cubic intermetallic LaYRhIr (F-43m) / DFT-r2SCAN / calculated band-gap energy 0.00 eV
Sc3PdPt2 (P-3m1) / DFT-r2SCAN / enthalpy of formation -1.20 eV/atom
Mg7Rh3 (C2/m) / DFT-r2SCAN / resistivity–mean free path product along the worst axis 17.6 ×10⁻¹⁶ Ω m²
Ce4ReBr5 (C2/m) / r2SCAN+U / Ce spin moment magnitude (with SOC) 1.02 μ_B / Re spin moment magnitude (with SOC) 0.13 μ_B / net spin magnetisation including spin-orbit coupling 4.61 μB per formula unit
monoclinic Cs2TlIn3I6 (cesium thallium indium iodide) (C2/m) / r2SCAN+rVV10 / In–I nearest-neighbor distance 3.22 angstrom / Tl–I nearest-neighbor distance 3.38 angstrom / Cs–I nearest-neighbor distance 3.75 angstrom
La2Ni2SbAs (P-6m2), 121Sb Mössbauer spectrum / DFT-r2SCAN / Sb isomer shift δ (vs. InSb) 2.24 mm/s / quadrupole coupling eQV_zz at the Sb site 0.35 mm/s / Sb-site V_zz -0.81 ×10²¹ V/m² / EFG asymmetry parameter η at the Sb site 0.00
orthorhombic Sr3Ge4 (strontium germanide) (Immm) / DFT-r2SCAN / per-atom electron population of the occupied Ge(4s) states 1.5 / mean energy of the filled germanium 4s states measured from the Fermi level -8.67 eV / per-atom electron population of the occupied Ge(4p) states 3.3 / mean energy of the filled germanium 4p states measured from the Fermi level -2.75 eV
orthorhombic intermetallic SrCaPtZn (Amm2) / DFT-r2SCAN / hyperbolic window width 0.00 eV / absorptive part ε_2 of the interband dielectric function averaged from 800 to 2500 nm 27
trigonal RbAgTcCl6 (rubidium silver technetium chloride) (P-31c) / r2SCAN+rVV10 / mean atoms-in-molecules (AIM) basin volume for Rb 28.8 Å^3 / mean atoms-in-molecules (AIM) basin volume for Ag 19.9 Å^3 / mean atoms-in-molecules (AIM) basin volume for Tc 12.4 Å^3 / mean atoms-in-molecules (AIM) basin volume for Cl 31.6 Å^3
orthorhombic intermetallic Sr2Cu5Zn4 (Fmmm) / DFT-r2SCAN / interband imaginary permittivity ε″ at 0.5 eV 120 / interband imaginary permittivity ε″ at 0.75 eV 72 / interband imaginary permittivity ε″ at 1 eV 44 / interband imaginary permittivity ε″ at 1.25 eV 23 / interband imaginary permittivity ε″ at 1.5 eV 15 / interband imaginary permittivity ε″ at 2 eV 9.8
Pd12CuBi3 (P4/mmm) / DFT-r2SCAN / 450 nm reflectance 64 % / 550 nm reflectance 67 % / 633 nm reflectance 65 % / 650 nm reflectance 65 %
tetragonal GdRuSi (gadolinium ruthenium silicide) (P4/nmm) / DFT-r2SCAN / normalized volume derivative of the magnetic moment, (V/M)(dM/dV) 0.11 / B 94.0 GPa